[PBEsol on r2SCAN geometries] Pd_Ir in a-Ir45Ta55, site average (remark: the same calculation in r2SCAN missed its lab check; a learned potential made the glass; only 2 sites gave a value; sites were chosen for an easy hop of the host's atom): ΔEa vs Ir self-diffusion, vacancy hop (barrier difference − binding) = -0.18 eV